First-principles data

YCu6In6 (Immm), (101) slab, slab: large; RPBE; adsorption energy of COOH by RPBE -1.29 eV; adsorption energy of HCOO by RPBE -2.19 eV; adsorption energy of COOH less that of HCOO by RPBE 0.895 eV
FeCo2 (I4/mmm), (103) surface, slab: large; RPBE; adsorption energy of COOH by RPBE -0.76 eV; adsorption energy of HCOO by RPBE -1.34 eV; adsorption energy of COOH less that of HCOO by RPBE 0.584 eV
HoScTe (P4/nmm), (001) slab; RPBE; adsorption energy of COOH by RPBE -1.68 eV; adsorption energy of HCOO by RPBE -3.35 eV; adsorption energy of COOH less that of HCOO by RPBE 1.673 eV